Simulation summary

Task: estimate the PET-MAD-S 1.6+D3(BJ) (machine-learned potential) result for FrRbNaSb in P-3m1.
Answer: E_f -0.54 eV/atom